First-principles data

formula & symmetry & system & theory & result \\
\hline
Sn6S5Se & Amm2 & at 1 GPa & GGA-PBEsol & a-axis lattice constant 12.14 Å; b 4.045 Å; cell parameter along the c axis 11.22 Å; theoretical density 5.736 g/cm³; mean nearest-neighbour distance 2.611 Å \\
PbHgTe$_{2}$ (lead mercury telluride) & R$\bar{3}$m & - & r2SCAN meta-GGA & a-axis lattice constant 4.481 Å; cell parameter along the c axis 21.69 Å; theoretical density 8.758 g/cm³; mean nearest-neighbour distance 3.126 Å; minimum first-shell distance around Hg 3.096 Å; longest Hg–X distance (X = first-shell neighbor) 3.096 Å \\